r2SCAN predicts that K<sub>3</sub>Cu<sub>4</sub>Co<sub>2</sub>S<sub>6</sub> (space group C2/m) has a magnetic moment per atom of 0.0 μB per atom.
r2SCAN gives ZnBeS<sub>2</sub> (space group R3m) a density ρ of 3.39 g/cm3, a decomposition energy ΔE<sub>d</sub> (compound minus competing phases) of 51 meV/atom and a cohesive energy E<sub>c</sub> of 3.85 eV/atom.